We ran DFT-r2SCAN on Pb2InGeS5 [Cmc21] and found that its volume is 23.8 Å³ per atom.

We ran DFT-r2SCAN on CaLaIrO6 [No. 163] and found that its nearest neighbours (Ir–O) is 1.90 Å, its nearest neighbours (Ca–O) is 2.30 Å and its nearest neighbours (La–O) is 2.43 Å.

We ran r2SCAN+U on YMnW2O8 [P-1] and found that its energy above hull is 31 meV/atom and its density is 7.29 g/cm³.

When ScGeSbO6 [No. 102] is calculated with DFT-r2SCAN, the distance to the next valence band is 0.31 eV.

When V5(PO4)2(P2O7)2 [P21/c] is calculated with r2SCAN+U, the mean Bader basin volume (V) is 8.5 Å³, the mean Bader basin volume (P) is 2.8 Å³ and the mean Bader basin volume (O) is 15.4 Å³.

When C14H42CdN4O16 [No. 5] is calculated with r2SCAN+rVV10, the electron mass (at 2° from [101]) is 1.5 m_e, the electron mass (along b) is 3.1 m_e and the electron mass (at 20° from c) is 3.9 m_e.

We ran DFT-r2SCAN on YAuSi2 [Cmcm] and found that its plasma frequency is 4.33 eV, its rms Fermi velocity is 7.12 ×10⁵ m/s, its resistivity times mean free path is 19.6 ×10⁻¹⁶ Ω m², its lowest plasma frequency is 4.02 eV, its highest plasma frequency is 4.77 eV and its resistivity times mean free path along best axis is 17.6 ×10⁻¹⁶ Ω m².

When Hf6CrSb2 [P-62m] is calculated with DFT-r2SCAN, the magnetisation is 0.16 T and the spin polarisation at Fermi level is 21 %.

We ran r2SCAN+rVV10 on Na4Pu3HfTe8 [No. 166] and found that its nearest neighbours (Hf–Te) is 2.94 Å, its nearest neighbours (Pu–Te) is 3.14 Å and its nearest neighbours (Na–Te) is 3.17 Å.

When C28H22Br4O4 [No. 2] is calculated with r2SCAN+rVV10, the hole mass (at 14° from a) is 0.54 m_e and the hole mass (at 20° from the normal to the ab plane) is 6.5 m_e.

We ran r2SCAN+rVV10 on Na2PmHoSe4 [No. 10] and found that its electron mass (along b) is 0.45 m_e, its electron mass (at 3° from a) is 0.48 m_e and its electron mass (at 3° from the normal to the ab plane) is 0.70 m_e.

When Cm(NO3)(OH)2 [No. 4] is calculated with r2SCAN+rVV10, the hole mass (along b) is 11 m_e and the hole mass (along a) is 25 m_e.

When BaAu5 [No. 191] is calculated with DFT-r2SCAN, the states at the Fermi level is 0.48 per eV per atom.

When HgMo6S8 [No. 148] is calculated with DFT-r2SCAN, the volume is 18.7 Å³ per atom.

We ran r2SCAN+rVV10 on Sr2ZnBiSb [No. 36] and found that its electron effective mass is 0.23 electron masses.

We ran r2SCAN+rVV10 on Cs2LiAsI6 [No. 225] and found that its formation energy is -1.07 eV per atom.